Simulation summary

non-crystalline InGaZnO4, Zn atom (bonded to 4 O; 1.88 Å from the defect) at an O vacancy (charge +2; the missing O was bonded to 2 Ga and 1 Zn; nearest metals Zn at 1.9 Å, Ga at 2.1 Å, Ga at 2.7 Å, In at 3.6 Å and Ga at 3.8 Å); DFT (r2SCAN) (remark: such values missed their lab check; a learned potential made the glass; includes a lasting rearrangement of the glass); quadrupole coupling C_Q of ⁶⁷Zn -23.3 MHz; field-gradient asymmetry η 0.24